2H-MoSe2 (P63/mmc) with P on 1% of the Se sites (3.2×10²⁰ cm⁻³), bulk layered crystal, periodic array of neutral dopants, at the undoped r2SCAN+rVV10 lattice, no spin-orbit coupling | r²SCAN on r²SCAN+rVV10 geometries (remark: not checked against measurements) | Fermi energy below the valence band edge for jellium doping of the pure host to the same hole density: 0.179 eV
HCl-assisted oxidation by H2O2 in water of the Si-Ge bond in a Si(GeH3)3-GeH3 cluster representing SiGe, 3 extra waters included explicitly, relative to the preassociated etchant at 1 M, single-step oxidation path | r²SCAN-D4/SMD//B3LYP-D4 (remark: this method missed its lab check; the change with temperature is unreliable; ωB97M-V's barriers for Ge and SiGe are far above those from measured etch rates) | log10(k_Eyring/s⁻¹) per bond at 80 °C with 1 mol/L pre-associated etchant: -3.2
V_O near the Al2SiO5/GaN(0001) interface, 2.4 Å into the amorphous Al2SiO5 from interface 1, the Ga face, (0001), of GaN against Al2SiO5, total charge 0, reaction: Si-Si + H2 → Si-H + H-Si | RPBE (remark: one path at one site in one model; the reactants have a lower arrangement; not checked against measurements) | activation energy of the forward reaction: 0.55 eV | energy of the final state relative to the initial state: -1.59 eV
gas-phase elimination of N,N'-dimethylacetamidine from Ir(Me-amd)(CO)2 + HCl, forming IrCl(CO)2, HMe-amd: N,N'-dimethylacetamidine, Me-amd: N,N'-dimethylacetamidinate | r²SCAN-D4//ωB97X-D3(BJ) (remark: the same calculation in ωB97M-V missed its lab check on activation energies; the saddle lies below the separated products) | enthalpic barrier at 298 K from infinitely separated reactants along the singlet reaction path: -7.2 kJ/mol
titanium disilicide (TiSi2) [P6222, No. 180], C40, [-12-10](0001) shear, all other σ_ij = 0 | GGA-PBEsol (remark: the same calculation in r2SCAN missed its lab check; in r2SCAN an instability sets in before the peak) | theoretical strength in shear τ_th (first local maximum of the Cauchy stress): 17.1 GPa
CCHCHCHC* → CCHCHCC* + H* on the Si-terminated Mo5Si3(110) surface | RPBE//rev-vdW-DF2 (remark: the barrier may be too low, as DFT didn't follow the whole path; a much lower path may exist) | forward activation barrier from the adsorbed reactant: 1.44 eV
parallel bilayer of CdI2-type ZnCl2 on HfS2 in AbC CaB stacking, stacking listed bottom to top, anions in uppercase, layers strained to a common in-plane lattice constant | rev-vdW-DF2 (remark: not checked against measurements) | relative energy with respect to AbC AbC stacking: 58.18 meV per unit cell | van der Waals gap (distance between facing atomic planes): 3.564 Å | dipole potential step (upper vacuum relative to lower vacuum): 102.4 mV
AlN(10-10) with 1 ML NH2 atop surface Al and 1 ML H atop surface N (one per site), band of the bend of NH bonded to Al and Si (one mode per cell) at the reacting site after the step N-H* + SiMe3(NMe2) → N-SiMe3* + HNMe2, cell area 0.9 nm² | r²SCAN+rVV10 (remark: the product may have lower forms) | ν̃_harm: 1185 cm⁻¹
beta-silicon carbide, Cu at the Si position (Cu_Si), 3C polytype, charge -2, spin 1/2, about C1 symmetry, nucleus: Cu with 4 C at 2.01 to 2.04 Å, part of the defect and with the most spin | DD-PBE0 on HSE06 geometries (remark: transition-metal guests' couplings missed their lab check; much of the isotropic part may be the PAW potential's error; the orbital term is left out, and may be large) | A_iso(⁶³Cu): -129 MHz
lone calcium adatom on suspended monolayer 1H-MoSe2 with one oxygen dopant replacing an Se atom of the upper face | RPBE on r²SCAN+rVV10 geometries (remark: not checked against measurements; assumes that the spin changes freely) | activation energy for passing through the sheet from above, starting from the landing site: 3.80 eV | out-of-plane diffusion barrier across the sheet from the bottom side, from the landing site: 3.15 eV | energy barrier for passing through the monolayer from its lowest-energy site: 4.06 eV
wurtzite ZnO(10-10) fluorinated to 11.9 F/nm², C atom (bonded to H and 2 C; one of 3 alike) of intact adsorbed pyridine, coverage = 0.75/nm2 | r²SCAN on r²SCAN+rVV10 geometries (remark: the surface is metastable, as it has a lower form; a bond of the surface opens) | atoms-in-molecules (AIM) charge on C in the ground state: 0.04 e | QTAIM charge of C in the presence of the core hole, including the hole's charge: -1.23 e | Bader electrons gained by the adsorbate upon core-hole creation (overestimates the charge transfer): 0.11 | initial-state C 1s CLS range over like atoms (max − min): 0.31 eV
exchange reaction YCl3(g) + SiH2Cl2(g) → YHCl2(g) + SiHCl3(g) | ωB97X-D3(BJ) | 298 K reaction entropy at 1 bar: 8.2 J/(mol K) | ZPE contribution to the enthalpy of reaction: -7.6 kJ/mol
Si(100)-(2×1), with one H on each dimer atom, band of the skeletal bend at N bonded to two C and Hf (mixed with the skeletal bend at Hf bonded to three N and Si; the 3rd highest in wavenumber of 3 such; 2 modes per cell) at the reacting site after the step Si-H* + Hf(NEt2)4 → Si-Hf(NEt2)3* + HNEt2, 1.2 nm² cell | GGA-PBEsol (remark: not checked against measurements; the product may have lower forms) | infrared intensity I_⊥ (per cell, field perpendicular to the surface plane): 2.4 km/mol
Ge(100)-(2×1), with one Cl on each dimer atom, recoil ejection of Cl from the surface, kick 25° from the outward normal at a random open azimuth to the Cl atom, which has 1 Cl-Ge bond to the surface and is outermost, 1.28 nm² cell at 0 K | r2SCAN meta-GGA (remark: Bader's method divides the host's own bonds unreliably) | average Bader charge on the bonded Ge neighbours prior to recoil: 0.48 e
non-crystalline In-Zn oxide of metal composition In:Zn = 1:2, O atom (bonded to 1 In and 3 Zn; 3.47 Å from the defect) (the lower in coupling of 2 such) at an O vacancy with one H 4.2 Å away (charge -1; as H on metal; the missing O was bonded to 2 In and 2 Zn; the metals nearest to the vacant site are In at 1.6 Å, Zn at 2.0 Å, Zn at 2.5 Å, In at 3.1 Å and Zn at 3.3 Å) | LAK on r²SCAN geometries (remark: such values missed their lab check; a learned potential made the glass; it may ionize in a larger cell; metals trap two of the electrons, and in HSE06 such forms are almost never as stable as charge +1) | ¹⁷O NMR quadrupolar coupling parameter C_Q: -2.63 MHz
non-crystalline In-Ga oxide of metal composition In:Ga = 1:2, O atom (bonded to 1 In and 2 Ga; 2.94 Å from the defect) at an O vacancy holding one H (charge +1; as H on metal; the missing O was bonded to 1 In and 2 Ga; nearest metals Ga at 1.9 Å, In at 2.3 Å, Ga at 2.5 Å, Ga at 2.8 Å and Ga at 3.5 Å) | r2SCAN meta-GGA (remark: not checked against measurements; a learned potential made the glass; without the cell's charged background, about 0.2 eV higher per unit of positive charge; with the core hole its sign may differ) | O 1s XPS binding energy shift (initial-state approximation) referenced to the mean of all O sites in the defect-free film: 0.45 eV | O 1s binding energy shift in the initial-state approximation, relative to the same atom without the defect: 0.13 eV
the gas-phase protolysis Mo(CH2CHCH2)4 + HCl → Mo(CH2CHCH2)3Cl + CH3CHCH2 | r²SCAN-D4//ωB97X-D3(BJ) (remark: the same calculation in ωB97M-V missed its lab check on activation energies) | singlet TS enthalpy at 298 K with respect to the isolated reactants (step 2 of 2): 54.6 kJ/mol
van der Waals bilayer of WSSe in AbA BcB registry with the S sides of its two S-W-Se layers facing each other, under -2% biaxial strain, stacking listed bottom to top, anions in uppercase | rev-vdW-DF2 (remark: not checked against measurements) | dipole potential step (upper vacuum relative to lower vacuum): -66.8 mV | ω_shear (rigid layers): 16.3 cm⁻¹ | rigid-layer breathing mode frequency: 27.6 cm⁻¹ | energy difference between the two topmost valence bands at K: 71 meV | avg. ESP at upper-layer atoms minus avg. ESP at lower-layer atoms: -65.4 mV
gaseous SeOF3, name: trifluorooxoselenium | binary-encounter-Bethe (BEB) theory on G0W0 levels//ωB97X-D3(BJ) (remark: not checked against measurements) | electron-impact TICS at 15 eV: 0.170 Å² | electron-impact TICS at 20 eV: 1.25 Å² | electron-impact TICS at 30 eV: 3.72 Å² | electron-impact TICS at 50 eV: 6.43 Å² | electron-impact TICS at 70 eV: 7.55 Å² | electron-impact TICS at 100 eV: 8.03 Å²
reaction H3PO4 + GeF2(OH)(OSiH3) → P(O)(OH)2(OGeF2(OH)) + SiH3(OH) in aqueous solution, 1 mol dm⁻³ in pure water, undissociated forms, no explicit solvent | r²SCAN-D4/SMD//B3LYP-D4 (remark: checked against only a few measurements) | reaction Gibbs energy Δ_rG at 25 °C: 14.9 kJ/mol
non-crystalline In-Ga oxide of metal composition In:Ga = 1:5, Ga atom (bonded to 5 O; 3.85 Å from the defect) at interstitial H (charge -1; as H on metal; nearest metals Ga at 1.6 Å, In at 2.0 Å, In at 3.3 Å, Ga at 3.4 Å and Ga at 3.5 Å) | HSE06 on r²SCAN geometries (remark: such values missed their lab check; a learned potential made the glass; usually not the lowest form at this charge) | ⁷¹Ga NMR quadrupolar coupling parameter C_Q: 17.8 MHz
hydroxylated m-HfO2(-111) slab carrying 2.3 terminal OH and 2.3 bridging OH groups per square nanometre, reaction O-H* + MgCp2 → O-Mg(C5H5)* + CpH (first ligand exchange), 1.31 nm² supercell | HSE06-D3(BJ)//r²SCAN+rVV10 (remark: not checked against measurements; other bonds change too) | reaction energy with reactants and products at infinite separation: -1.43 eV | pre-desorption reaction energy E_rxn (vs. separated reactants): -2.18 eV | energy of desorption of the volatile reaction product: 0.75 eV
SnF4(001), ligand transfer F* + BCl3 → Cl* + BFCl2, which hands Cl to a top Sn atom (originally bonded to 6 F; already with 1 Cl in place of as many F), 1.65 nm² surface cell | r²SCAN+rVV10 (remark: this method missed its lab check on barriers; the product has a lower form) | E_a,overall (largest rise from any state to a later one, incl. desorption): 1.36 eV
rutile titanium dioxide [P42/mnm, No. 136], Al at the Ti position (Al_Ti), spin-polarized, total moment 2 μB at charge state +1 and 1 μB at charge state 0 | DD-r²SCAN (remark: the carrier changes its orbital on the way; depends on the cell's size; from an extrapolated curve; such barriers missed their lab check, and real ones can be far lower) | classical barrier for electron capture at charge state +1 (configuration-coordinate diagram): 0.57 eV | Marcus barrier height for electron trapping at the defect with charge +1: 0.62 eV
palladium (Pd) [Fm-3m, No. 225], bound vacancy–iodine pair, iodine with 12 Pd in its first coordination shell | r2SCAN meta-GGA (remark: run without spin, though r2SCAN would give the crystal moments; rough, from a coarse k-mesh) | defect relaxation volume: 7.4 Å^3
amorphous In-Ga-Zn oxide (In:Ga:Zn = 1:3:6), Zn atom (bonded to 5 O; 3.68 Å from the defect) at an O vacancy holding one H (charge +1; as H on metal; the missing O was bonded to 1 Ga and 2 Zn; nearest metals Zn at 1.8 Å, Ga at 1.8 Å, Ga at 2.8 Å, Zn at 2.9 Å and Zn at 3.4 Å) | LAK on r²SCAN geometries (remark: such values missed their lab check; a learned potential made the glass) | C_Q(⁶⁷Zn): 18.1 MHz
Mo2C [Pbcn], Rh migration by the interstitial mechanism, axes a < c < b | r2SCAN meta-GGA (remark: not checked against measurements) | migration energy along [001]: 1.01 eV | E_m (3D): 1.46 eV | transition-state solution energy of Rh, highest saddle, vs. elemental bulk Rh: 5.86 eV
the reaction Rh(CH2CHCHCH2)(Cp)* + O* → Rh(CH2CHCHCH)(Cp)* + OH* on Rh(100) | optB88-vdW//rev-vdW-DF2 (remark: this method puts whole depositions too far uphill; an adsorbate's ring lies on the surface, and has nearly left its metal) | energy of reaction with all species adsorbed separately: -0.38 eV
InAlP2 (P-4m2) with C on 3.12% of the P sites (6.8×10²⁰ cm⁻³), ordered alloy, periodic array of neutral dopants, at the undoped r2SCAN lattice, no spin-orbit coupling | HSE06 on r²SCAN geometries (remark: not checked against measurements) | free-hole density normalized to the dopant density (p/N_dop): 1 | calculated intrinsic band gap of the host material: 2.266 eV
β-gallium(III) oxide, Al–Mg complex (Al_Ga–Mg_Ga), charge +1, spin 1, on the Ga site with 6 O at a mean 2.00 Å and the Ga site with 6 O at a mean 2.00 Å, about C1 symmetry, nucleus: Ga with 6 O at 1.93 to 2.11 Å, 2.11 Å from the atom with the most spin | r²SCAN on HSE06 geometries (remark: the isotropic part lacks core polarization; in a test radical the isotropic part was over 25% off the all-electron value) | isotropic hyperfine parameter a(⁶⁹Ga): -20.5 MHz | axial hyperfine coupling constant b of ⁶⁹Ga (with A∥ = a + 2b): 0.29 MHz
gas-phase dissociative ionization e⁻ + Ta(NtBu)Cl → Ta(NtBu)⁺ + Cl + 2 e⁻ | CCSD(T)//ωB97X-D3(BJ) (remark: not checked against measurements; a ground state's spin is unsure) | thermodynamic threshold (T = 0 K): 11.39 eV
O diffusion along the coincidence interface of Cu(111) with two sheets of graphene, 12 surface cells on 13 of graphene, rotated 16.1°, with graphene strained by -1.5% and -1.5% | r²SCAN+rVV10 (remark: the same calculation in r2SCAN missed its lab check; an idealized interface) | ΔE_seg (reference: most stable solute site in bulk Cu, negative = segregation favored): -1.73 eV